Simulation summary

Formula  Space group  Functional  Bulk elastic modulus [GPa]
SrTi2Bi2O  P4/mmm  PBEsol  73
rock salt VC  -  r2SCAN  323
Ta3Zn2N  P4132  r2SCAN  224
Li₂SiS₃  Cmc2₁  r2SCAN  39
Sc₃SbTe₂  Immm  r²SCAN+rVV10  69
SrAlGeH  P3m1  r2SCAN  54
ordered Hg₀.₄Cd₀.₆Se₀.₂S₀.₈  I4̄m2  r²SCAN+rVV10  59
Ca₃Mn₂Si₃O₁₂  I4₁/a  r²SCAN+U  149
SnVO₄  I4₁md  r²SCAN+U  218
W₆Fe₇  R3̄m  r2SCAN  219
Na₂Cu₅Si₄O₁₄  P1̄  r²SCAN+U  65
Ba₂Cu₃VS₆  C2/c  r²SCAN+rVV10  47